Compound & Space group & System & Functional & Remark & Result \\
\hline
MoPt₂Ag & P4/mmm, no. 123 & - & OFR2 & - & theoretical Eg 0.0 eV \\
(010) Li₂ZrO₃ surface & Cmmm, no. 65 & 9.5 Å slab & HSEsol & - & VBM depth below vacuum 7.1 eV \\
(110) Au₃Sn₂Sb₂ surface & C2/m, no. 12 & 4.0 Å slab & HSE06 hybrid DFT & - & theoretical Eg 0.0 eV \\
SrNi₃Si₂ & P6₃/mmc, no. 194 & neutral silicon vacancy, vs. pure elements, 36 atoms/cell & MS-B86bl & doubtful: it includes the strain energy of another functional's geometry & formation energy E_f 2.7 eV \\
MgHgZn₄S₆ & P3m1, no. 156 & neutral interstitial lithium, 36-atom host supercell & r2SCAN meta-GGA & - & maximum change in position of a host atom 0.386 Å \\
Hf₃Ni₄Ge₂Si₂ & C2/m, no. 12 & gallium-for-silicon substitution, 1 of 6 replaced & HSE06 hybrid DFT & - & density of states N(E) averaged over approximately EF ± 0.4 eV 0.256 states/eV per atom \\
(112̄0) Co₂BiO₆ surface & P3̄1m, no. 162 & 7.3 Å slab & GGA-PBEsol & doubtful & surface energy per unit area 1.3 J m⁻² \\
PdSnSe₄ & C2/m, no. 12 & - & HSE06+D3 & - & mean interlayer distance 5.722 Å \\
A15 V₃Pd & - & arsenic-for-palladium substitution, 12.5% As substitution & HSE06 hybrid DFT & - & density of states N(E) averaged over approximately EF ± 0.4 eV 0.681 states/eV per atom \\
Ti3Zr2C2N3 & C2/m & Hf substituting for Zr, 16.7% Hf & TASK & - & density of states N(E) averaged over approximately EF ± 0.4 eV 0.297 states/eV per atom \\
ZrPt3Al2 & P63/mmc & Si substituting for Al, 1 in 12 & r2SCAN meta-GGA & - & density of states N(E) averaged over approximately EF ± 0.4 eV 0.382 states/eV per atom \\
tetragonal AgGaS₂ & - & bismuth-for-silver substitution, 1 of 8 replaced & HSE06 hybrid DFT & - & a-axis lattice constant 5.860 Å; lattice constant c 10.38 Å; change in cell volume per atom 2.287 % \\
Na₂CdSiSe₄ & I4̄2m, no. 121 & neutral interstitial copper, vs. pure elements, 32 atoms/cell & r2SCAN meta-GGA & - & formation energy E_f 2.2 eV \\
ZrVNi & Amm2, no. 38 & neutral zirconium vacancy (next to 5 Ni, 7 V and 4 Zr), 36-atom host supercell & GGA-PBEsol & - & density of states N(E) averaged over approximately EF ± 0.4 eV 1.195 states/eV per atom \\
Cs₂SiH₆ & Fm3̄m, no. 225 & neutral silicon vacancy, vs. pure elements, 36 atoms/cell & DFT-LDA & doubtful: it includes the strain energy of another functional's geometry & formation energy E_f 2.2 eV \\
Ag₂Cu₂O₃ & C222, no. 21 & - & r2SCAN meta-GGA & - & net spin magnetization integrated over the cell 7.957 μB; largest single-site spin moment (m_max) 0.644 μB \\
(110) CaV₂O₆ surface & C2/c, no. 15 & 14.0 Å slab & BEEF-vdW & - & VBM depth below vacuum 7.1 eV \\
(010) Hg₃SSe₂ surface & Cc, no. 9 & 6.4 Å slab & DFT-LDA & - & conduction band minimum below the vacuum level 4.8 eV \\
wurtzite ZnTe & P63mc & Cr substituting for Zn, 1 in 18 & vdW-DF2 & - & net spin magnetization integrated over the cell 4.001 μB; largest single-site spin moment (m_max) 3.565 μB \\
(110) HfTiMoPd surface & P4mm, no. 99 & 9.1 Å slab & HSE06 hybrid DFT & - & theoretical Eg 0.0 eV \\
MgYAg₆ & C2/m, no. 12 & hafnium-for-yttrium substitution, 1 of 4 replaced & r²SCAN+SOC & - & density of states N(E) averaged over approximately EF ± 0.4 eV 0.350 states/eV per atom \\
Ti₃Bi & C2, no. 5 & neutral bismuth vacancy, 32-atom host supercell & MVS & - & density of states N(E) averaged over approximately EF ± 0.4 eV 0.947 states/eV per atom \\
TiNbCo₄ & C2/m, no. 12 & neutral niobium vacancy, vs. pure elements, 36 atoms/cell & SevenNet-l3i5 (machine-learned potential) & - & formation energy E_f 2.2 eV \\
KHfBr₃ & P6₃/mmc, no. 194 & - & HSE06 hybrid DFT & - & theoretical Eg 0.0 eV \\